{"formula": "ZnTe (space group F-43m) doped with 2.8×10²⁰ cm⁻³ Br occupying 1.56% of the Te sublattice", "case": "neutral dopants in a periodic supercell, lattice constants fixed at the undoped r2SCAN+rVV10 values, without SOC", "xc": "LAK on r²SCAN geometries", "remark": "the same calculation in HSE06 missed its lab check", "calculated ΔE_g (undoped host, same electron density, jellium background) [eV]": -0.003}
{"formula": "ZnSe (space group F-43m) doped with 3.4×10²⁰ cm⁻³ N occupying 1.56% of the Se sublattice", "case": "periodically doped with neutral impurities, r2SCAN cell parameters from before doping, excluding SOC", "xc": "r2SCAN meta-GGA", "remark": "the same calculation in HSE06 missed its lab check", "calculated band gap change of the undoped host at the same hole concentration in a jellium background [eV]": 0.009, "absorption-edge blueshift for the pristine host with as many holes and a uniform compensating background [eV]": 0.195, "optical effective mass of the undoped host with the same number of holes in a jellium background [m0]": 0.682, "unscreened plasma frequency ħω_p (undoped host, same hole density, compensating jellium) [eV]": 0.833}
{"formula": "rutile GeO2 (P42/mnm) with Cl/(Cl+O) = 3.12% (2.2×10²¹ cm⁻³)", "case": "periodically doped with neutral impurities, r2SCAN cell parameters from before doping, excluding SOC", "xc": "HSE06 on r²SCAN geometries", "remark": "this method missed its lab check", "calculated ΔE_g (undoped host, same electron density, jellium background) [eV]": -0.178, "upward shift of the absorption onset energy (pristine host, same electron density, uniform neutralising background) [eV]": 1.782, "m*_opt (undoped host + jellium, same electron concentration) [m0]": 0.510, "unscreened plasma energy E_p of the undoped host with an equal conduction-electron density on a uniform positive background [eV]": 2.46}
{"formula": "2H-WS2 (P63/mmc) with N on 1% of the S sites (3.7×10²⁰ cm⁻³)", "case": "bulk layered crystal, periodic array of neutral dopants, at the undoped r2SCAN+rVV10 lattice, no spin-orbit coupling", "xc": "TASK on r²SCAN+rVV10 geometries", "remark": "the same calculation in HSE06 missed its lab check", "calculated band gap change of the undoped host at the same hole concentration in a jellium background [eV]": 0.003, "optical effective mass of the undoped host with the same number of holes in a jellium background [m0]": 0.686, "unscreened plasma frequency ħω_p (undoped host, same hole density, compensating jellium) [eV]": 0.859}
{"formula": "GaP (space group F-43m) doped with 3.9×10²⁰ cm⁻³ Be occupying 1.56% of the Ga sublattice", "case": "periodically doped with neutral impurities, r2SCAN cell parameters from before doping, excluding SOC", "xc": "LAK on r²SCAN geometries", "remark": "the same calculation in HSE06 missed its lab check", "calculated band gap change of the undoped host at the same hole concentration in a jellium background [eV]": 0.011, "optical effective mass of the undoped host with the same number of holes in a jellium background [m0]": 0.474, "unscreened plasma frequency ħω_p (undoped host, same hole density, compensating jellium) [eV]": 1.06}
{"formula": "ZnSe (space group F-43m) doped with 6.9×10²⁰ cm⁻³ N occupying 3.12% of the Se sublattice", "case": "periodically doped with neutral impurities, r2SCAN cell parameters from before doping, excluding SOC", "xc": "HSE06 on r²SCAN geometries", "remark": "this method missed its lab check", "calculated band gap change of the undoped host at the same hole concentration in a jellium background [eV]": -0.003, "absorption-edge blueshift for the pristine host with as many holes and a uniform compensating background [eV]": 0.280, "optical effective mass of the undoped host with the same number of holes in a jellium background [m0]": 0.668, "unscreened plasma frequency ħω_p (undoped host, same hole density, compensating jellium) [eV]": 1.19}
{"formula": "MgZnO2 (Pmc21) with 6.25% of the Mg sites occupied by Ta (1.3×10²¹ cm⁻³)", "case": "ordered alloy, periodic array of neutral dopants, at the undoped r2SCAN lattice, site symmetry 1, no spin-orbit coupling", "xc": "HSE06 on r²SCAN geometries", "remark": "this method missed its lab check; another form is close in energy, and other methods may prefer it", "calculated ΔE_g (undoped host, same electron density, jellium background) [eV]": -0.164, "upward shift of the absorption onset energy (pristine host, same electron density, uniform neutralising background) [eV]": 0.994, "m*_opt (undoped host + jellium, same electron concentration) [m0]": 0.473, "unscreened plasma energy E_p of the undoped host with an equal conduction-electron density on a uniform positive background [eV]": 1.96}
{"formula": "AlP (space group F-43m) doped with 3.8×10²⁰ cm⁻³ Be occupying 1.56% of the Al sublattice", "case": "periodically doped with neutral impurities, r2SCAN cell parameters from before doping, excluding SOC", "xc": "r2SCAN meta-GGA", "remark": "the same calculation in HSE06 missed its lab check", "calculated band gap change of the undoped host at the same hole concentration in a jellium background [eV]": 0.013, "optical effective mass of the undoped host with the same number of holes in a jellium background [m0]": 0.628, "unscreened plasma frequency ħω_p (undoped host, same hole density, compensating jellium) [eV]": 0.913}
{"formula": "γ-InSe (R3m) doped with Zn on 3.12% of the In sites (5.3×10²⁰ cm⁻³)", "case": "3D bulk layered phase, charge-neutral ordered dopants, site bonded to 3 Se and 1 In, lower half of its layer along z, undoped r2SCAN+rVV10 cell, 3m dopant site, no spin-orbit", "xc": "LAK on r²SCAN+rVV10 geometries", "remark": "the same calculation in HSE06 missed its lab check; another form is close in energy, and other methods may prefer it", "calculated band gap change of the undoped host at the same hole concentration in a jellium background [eV]": 0.011, "absorption-edge blueshift for the pristine host with as many holes and a uniform compensating background [eV]": 0.609, "optical effective mass of the undoped host with the same number of holes in a jellium background [m0]": 0.562, "unscreened plasma frequency ħω_p (undoped host, same hole density, compensating jellium) [eV]": 1.14}
{"formula": "F-43m phase of AlSb with C-for-Sb substitution at 6.25% of the Sb positions (doping level 1.1×10²¹ cm⁻³)", "case": "neutral dopants in a periodic supercell, lattice constants fixed at the undoped r2SCAN+rVV10 values, without SOC", "xc": "r2SCAN meta-GGA", "remark": "the same calculation in HSE06 missed its lab check", "calculated band gap change of the undoped host at the same hole concentration in a jellium background [eV]": 0.034, "optical effective mass of the undoped host with the same number of holes in a jellium background [m0]": 0.446, "unscreened plasma frequency ħω_p (undoped host, same hole density, compensating jellium) [eV]": 1.82}
{"formula": "Ta_Sn-doped Zn2SnO4 (P4122) at 25% site fraction, 3.1×10²¹ Ta/cm³", "case": "periodically doped with neutral impurities, r2SCAN cell parameters from before doping, excluding SOC", "xc": "HSE06 on r²SCAN geometries", "remark": "this method missed its lab check", "calculated ΔE_g (undoped host, same electron density, jellium background) [eV]": -0.291, "upward shift of the absorption onset energy (pristine host, same electron density, uniform neutralising background) [eV]": 1.766, "m*_opt (undoped host + jellium, same electron concentration) [m0]": 0.539, "unscreened plasma energy E_p of the undoped host with an equal conduction-electron density on a uniform positive background [eV]": 2.81}